Calculated properties

Crystal; Space group; Case; Theory; Remark; Result
ferroelectric orthorhombic HfO2; -; hafnium-site scandium neighboring a hydrogen interstitial defect (Sc_Hf–H_i), lowest formation energy configuration for each q; DFT-HSE06; not checked against measurements; "lowest principal value of the force dipole tensor at defect charge q = 0 (positive when it dilates the crystal) -0.4 eV; P_2 (q = 0), elastic dipole tensor eigenvalue with P_1 ≤ P_2 ≤ P_3 (positive for expansion) 2.5 eV; largest eigenvalue of the defect force-dipole tensor at charge 0 (positive when the defect expands the lattice) 4.7 eV"
reaction Ru(Me-amd)2(CO)2* → Ru(CH3NC(CH3)NCH2)(Me-amd)(CO)2* + H* on Al-terminated RuAl(100) precovered with 22.3 Ru per nm²; -; 1.61 nm² cell, Me-amd: N,N'-dimethylacetamidinate; RPBE//rev-vdW-DF2; the search may have missed a lower arrangement of the layer; transition-state energy relative to the gas-phase reactant -2.59 eV
Pb; Fm-3m; cleavage on the (110) plane, cut between atomic planes 1.77 Å apart; r2SCAN+rVV10 on r2SCAN geometries; not checked against measurements; "Griffith work of fracture after relaxation in a 1×1 in-plane cell (both fracture surfaces together) 0.987 J m-2; sum of the unrelaxed surface energies of the two cleavage faces (γ_1 + γ_2) 1.213 J m-2; maximum traction under rigid separation (estimated at the r2SCAN peak-traction opening) 5.01 GPa"
diamond cubic Si; Fd-3m; Pt on Si's site next to interstitial Li, net spin 1 μB at charge 0 and 2 μB at charge -1; DFT-HSE06; the spin is unsure; "configuration coordinate displacement ΔQ for the 0/-1 transition 1.47 amu^½ Å; largest single-atom relaxation between charge states 0 and -1 0.09 angstrom"
aqueous [NbO(C2H3O2)(OH)2(H2O)2]; -; "octahedral, singlet, ligand bound by 1 carboxyl O; ligand, in any protonation state: acetate"; B3LYP-D4/C-PCM with 12 explicit outer waters; -; "mean length of the Nb–O bonds to the ligand's carboxyl donors 2.097 angstrom; mean Nb–oxo bond distance 1.744 angstrom; mean Nb–O(hydroxo) distance 1.935 angstrom; d_avg(Nb–OH₂) 2.319 angstrom; hydrogen-bond number N_HB (donor: solute, acceptor: outer waters) 5; number of hydrogen bonds donated to the solute by outer-shell water molecules 6"
clean (111) surface of aluminum; -; "surface Al atom (bonded to 8 Al, and to Co of the adsorbate; 0.1 Å below the adsorbate-free surface's top heavy atom; one of 2 alike) beside the adsorbed product of the step CoCp2 → Co(C5H5)* + C5H5*, surface coverage 0.91 nm⁻²"; r2SCAN on r2SCAN+rVV10 geometries; the product may have lower forms; "ground-state Bader charge of Al 0.56 e; Q_Bader of Al (final state, incl. core-hole charge) -1.39 e"
amorphous In-Ga-Zn oxide (In:Ga:Zn = 1:4:1); -; "Ga atom (bonded to 4 O; 3.49 Å from the defect) at an O vacancy (charge 0; the missing O was bonded to 3 Ga; nearest metals Ga at 2.2 Å, Ga at 2.3 Å, Ga at 2.3 Å, Zn at 2.8 Å and Ga at 3.1 Å)"; DFT-r2SCAN; "such values missed their lab check; a learned potential made the glass; includes a lasting rearrangement of the glass"; "⁷¹Ga quadrupole coupling C_Q (eQV_zz/h) -19.8 MHz; asymmetry parameter of the nuclear quadrupole interaction 0.30"
extra manganese atom in organosilicate glass (SiCOH) in which every Si bears one methyl group; -; 0 charge state, average over supercells; DFT-r2SCAN; "not checked against measurements; the glass is a bond-switching model; an electronic state is unsure"; activation barrier for moving 10 Å from the ground-state site 2.26 eV
clean (001) face of TiSi2 in the C54 structure; -; Ti atom (bonded to 4 O, and to 2 Si of the surface) of intact adsorbed Ti(OiPr)4, surface coverage 0.64 nm⁻²; r2SCAN+rVV10; "the thin slab distorts; the surface is metastable, as it has a lower form"; "shortest Ti-O bond distance 1.85 angstrom; longest Ti–O bond length 2.11 angstrom; Ti–Si bond length to the surface 2.67 angstrom; height z (z = 0 at the top heavy atom of the adsorbate-free surface) 2.2 angstrom"
CO2 adsorbed on Si-terminated tetragonal WSi2(112) precovered with 9.6 CO per nm²; -; 1.24 nm² cell; rev-vdW-DF2; "the surface itself rearranges; the layer rearranges into a lower form than its reference; an adsorbed state may be short-lived; the layer has a lower arrangement that the search missed; the search may have missed a lower arrangement of the layer; may include a further rebuilding of the surface; the layer is metastable"; "net adsorbate charge (Bader partitioning of the electron density) -0.01 e; change in work function due to adsorption -0.29 eV; wavenumber of the stiffest harmonic adsorbate mode 2349 cm⁻¹"
O vacancy with 2 N in place of 2 O beside it near the interface of Al2O3 on Si(001); -; depth 0.2 Å into a-Al2O3 above interface 1, the upper Si(001) face; HISS; "one site in one model; a metastable level in HSE06; its rebonding leaves an atom further out short of a bond; its depth differs with its charge; the same calculation in HSE06 missed its lab check"; "Fermi energy relative to the Si VBM at which charge states +1 and 0 are equally stable 0.71 eV; Fermi energy relative to the Si VBM at which charge states 0 and -1 are equally stable 0.58 eV"
paraguanajuatite (Bi2Se3); -; boron interstitial defect (B_i), under the most favourable growth conditions for the dopant, Δμ_B = -0.02 eV relative to the elemental phase; r2SCAN+rVV10 with HSE06 band edges; "a lower state may be missing; not checked against measurements"; "energy of formation for net charge +3 with the electron chemical potential at the VBM -0.19 eV; energy of formation for net charge +1 with the electron chemical potential at the VBM 1.19 eV; defect formation enthalpy with the Fermi energy at midgap 1.02 eV"
the reaction AlCl3* → AlCl2* + Cl* on Al/Sc-terminated Al3Sc(111) precovered with 10.3 Sc per nm²; -; 1.16 nm² cell; rev-vdW-DF2; "this method missed its lab check on clean surfaces' barriers; the surface itself rearranges; the program warned about an electronic state"; "transition-state energy relative to the gas-phase reactant -3.97 eV; change in apparent activation energy relative to the clean surface, both measured from the gas phase -2.25 eV"
beta-Si3N4; P63/m; Tc on Si's site, net spin 1 μB at charge +2 and 2 μB at charge +1; HISS + one-dimensional multiphonon theory with HSE06 coupling; "depends on where the coupling is taken; such values missed their lab check badly, and real capture can be far faster"; direct nonradiative multiphonon hole capture cross section at T = 300 K, initial charge state +1 1.7e-22 cm²
aqueous Si-Ge scission with HF as the etching species (Si(GeH3)(OH)2-GeH3 cluster for SiGe); -; +1 explicit H2O, [etchant] = 1 M, associative route; r2SCAN-D4/SMD//B3LYP-D4; this method missed its lab check; "ΔG of the reactant complex vs. separated reactants (25 °C) 16.0 kJ mol⁻¹; Gibbs energy change at 25 °C on going from the separated reactants to transition state 1 (Si-F formation accompanied by 2 H transfers) 72.4 kJ mol⁻¹; ΔG(INT) vs. separated reactants (adduct, 25 °C) 50.9 kJ mol⁻¹; free energy of the second transition state (Si–Ge bond breaking and hydrogen transfer) with respect to the isolated reactants at 25 °C 67.4 kJ mol⁻¹; Gibbs energy ΔG of the post-reactive complex relative to the reactants at infinite separation (25 °C) -100.8 kJ mol⁻¹"
bixbyite In2O3; Ia-3; Na on In's site, on the In site with 6 O neighbours at a mean 2.18 Å, net spin 1 μB at charge -1 and 0 μB at charge -2; DD-r2SCAN; "one charge is never the lowest (negative U); the host also self-traps holes; such values missed their lab check"; "vertical emission energy for radiative capture of a hole by the defect in charge state -2 0.71 eV; vertical photoionization energy for hole emission from charge state -1 3.00 eV"
a Ga dangling bond (backed by two Sb and one O) near the interface of Al2O3 on Ga-terminated GaSb(001); -; 0.0 Å into the GaSb from interface 1, the upper cation-terminated (001) face of GaSb against Al2O3; DFT-HSE06; "one site in one model; a metastable level; this method failed its lab check on Si and SiC; includes rebonding"; "ε_vert(0→-1) − E_VBM(GaSb) 0.80 eV; lattice relaxation energy following the vertical 0 → -1 transition 0.52 eV; configuration coordinate displacement ΔQ for the 0/-1 transition 6.0 amu^½ Å"
bond-breaking step N2O* → NO* + N* on chlorine-precovered iridium (111), 7.8 Cl nm⁻²; -; periodic surface cell of 1.03 square nanometres; optB88-vdW//rev-vdW-DF2; "the same calculation in rev-vdW-DF2 missed its lab check on clean surfaces' barriers; the search may have missed a lower arrangement of the layer; an earlier saddle may be higher; it binds differently on the clean surface"; change in apparent activation energy relative to the clean surface, both measured from the gas phase 0.96 eV
In-Ga-Zn oxide (amorphous, 10:1:1 metal atomic ratio); -; "O atom (bonded to 3 In and 1 Zn; 3.02 Å from the defect) at interstitial H (charge -1; as a hydroxyl; nearest metals In at 2.7 Å, In at 2.8 Å, Zn at 2.9 Å, In at 3.2 Å and In at 3.3 Å)"; DFT-r2SCAN; "not checked against measurements; a learned potential made the glass; it may ionize in a larger cell; metals trap two of the electrons, and in HSE06 such forms are almost never as stable as charge +1; without the cell's charged background, about 0.2 eV higher per unit of positive charge; with the core hole its sign may differ"; "initial-state O 1s core-level shift (CLS) from the mean O binding energy in the defect-free film 0.09 eV; O 1s binding energy shift without final-state effects, relative to the same atom in the absence of the defect -0.20 eV"
HfO2 on Ge(001); -; "Hf atom (bonded to 6 O at 1.95 to 2.40 Å and 1 F at 2.43 Å; bonded to the added F; 2.2 Å into the amorphous HfO2 from the interface) at a Ge dangling bond (backed by three Ge) with added F (charge 0; at the interface) in a stack"; PBEsol ΔSCF on HSE06 geometries; "atoms' shifts narrowly missed their lab check; one small model of the interface; the frozen core made Hf's shifts 21% too large in test molecules"; "Hf 4f core-level shift with respect to the mean binding energy in the interior of a-HfO2 without the defect 0.58 eV; initial-state contribution to the Hf 4f core-level shift relative to the mean line position inside defect-free amorphous HfO2 0.70 eV; Hf 4f CLS, screening part (ref. mean line inside defect-free a-HfO2) -0.12 eV"
Zn_Al at the Σ3 (111)[1-10] STGB in CsCl-type RhAl; -; one impurity atom per 0.61 nm²; DFT-r2SCAN; "not checked against measurements; the fracture surfaces are metastable"; "Rice-Wang ΔW_sep per solute, most favorable free-surface site on either side of the fracture (< 0 embrittling) 0.12 eV; solute-induced change in work of separation, with the solute at its most stable site on either fracture surface 0.03 J m-2; ΔE_seg,surf vs substitutional site in bulk RhAl, most stable site on either fracture surface, negative if bound -0.01 eV"
CaTiO3–CaZrO3 perovskite superlattice with (111) orientation; -; monoclinic Pc, 2:2 cation planes per period, zero-stress geometry; r2SCAN+rVV10; not checked against measurements; "fraction of O character at the top of the valence band 0.94; fraction of Ti character at the bottom of the conduction band 0.82; fraction of Zr character at the bottom of the conduction band 0.09; fraction of O character at the bottom of the conduction band 0.06"
the gas-phase silylation SnCl2 + Si2Cl6 → Sn(SiCl3)Cl + SiCl4; -; -; PW6B95-D3(BJ)//ωB97X-D3(BJ); not checked against measurements; enthalpy of reaction at 298 K 36.1 kJ mol⁻¹
Nb; Im-3m; oxygen interstitial at a screw dislocation with Burgers vector b = 1/2⟨111⟩, b = 1/2⟨111⟩, ξ ∥ ⟨111⟩, defect repeated periodically every 8.5 Å along the line; DFT-PBEsol; -; "distance between O and its closest neighboring atom at the core 2.07 angstrom; Löwdin charge on O at the dislocation core -0.53 e; lowest-energy site to core center distance 3.7 angstrom; excess Voronoi cell volume at its preferred segregation site in the solute-free core 1.1 %"